DFT results

compound & case & method & atomic-sphere magnetic moment of the O at t = 4.72 fs [μB] & atomic-sphere magnetic moment of the O at t = 9.95 fs [μB] & atomic-sphere magnetic moment of the O at t = 15.13 fs [μB] & atomic-sphere magnetic moment of the O at t = 22.81 fs [μB] & atomic-sphere magnetic moment of the O at t = 32.21 fs [μB] & atomic-sphere magnetic moment of the O at t = 41.24 fs [μB] \\
\hline
initially bare Al(100), then modified (added O: 6.3 per nm²) & recoil ejection of O from the surface, kick along the outward normal to the O atom, which has 3 O-Al bonds to the surface and is outermost, 1.27 nm² cell at 0 K, one trajectory after a recoil of 11.14 eV & r²SCAN molecular dynamics & 0.00 & 0.00 & 0.50 & 0.90 & 1.07 & 1.17 \\